{"formula": "fluorinated rutile SnO2(110), with 9.3 F per nm²", "case": "top Sn atom (originally bonded to 5 O and 1 F) carrying 1 Br (the surface has 1 F fewer), 1.29 nm² cell", "xc": "r²SCAN+rVV10", "remark": "sensitive to the slab's thickness", "atomic charge of Sn from Bader analysis [e]": 2.42, "outward atomic displacement of Sn [Å]": 0.07, "bond length from the Sn atom to its nearest bonded surface atom [Å]": 2.10, "number of remaining Sn–surface bonds": 5}
{"formula": "ordered AlSb0.75As0.25", "sg": "P-43m", "case": "Sn(Sb), alloy with an ordered atomic arrangement", "xc": "r²SCAN+rVV10", "Q_Bader(Sn), q = 0 [e]": -1.63, "Q_Bader(Sn), q = -1 [e]": -1.96}
{"formula": "Ga3AlP4", "sg": "P-43m", "case": "Sn on P's site, an ordered alloy", "xc": "r2SCAN", "Q_Bader(Sn), q = +1 [e]": -0.24, "Q_Bader(Sn), q = 0 [e]": -0.36, "Q_Bader(Sn), q = -1 [e]": -0.65}